Compound, System, Theory, Remark, Sliding energy measured from the AbbA BccB registry [meV per unit cell], d_int (distance between the layers' facing atomic planes) [angstrom]
R-type InSe bilayer shifted halfway from AbbA BccB to AbbA CaaC stacking, "-2% in-plane biaxial strain, sites labeled bottom to top, uppercase for anions and lowercase for cations", DFT-LDA, not checked against measurements, 17.98, 3.052